Computed values

SiOCH model surface of methylated a-SiO2 (2.8 Si-CH3/nm², 1.4 OH/nm²), reaction O-H* + Ru(dmpd)2 → O-Ru(dmpd)* + Hdmpd (Ru(dmpd)2 = bis(2,4-dimethylpentadienyl)ruthenium) at a full inhibitor layer of bis(dimethylamino)dimethylsilane (bound by SiMe2(NMe2)2 + H* → SiC4H12N* + C2H7N; 0.7 per nm²), cell footprint 1.45 nm² | optB88-vdW//r²SCAN+rVV10 (remark: not checked against measurements; a higher saddle may lie on the way; from a constrained structure, not a true saddle; one patch of a glass that a learned potential made; the slab may have a lower form; the true top may be higher) | saddle-point energy relative to the isolated reactants: 1.90 eV | activation barrier from the adsorbed state: 2.88 eV | inhibitor-induced shift in transition-state energy (inhibited minus uninhibited surface, each at its best site): 1.73 eV